intermetallic Fe$_{4}$Pt (I4/m), (110) face, 13.8 Å thick layer
functional: hybrid DFT (HSE06)
work function: 3.46 eV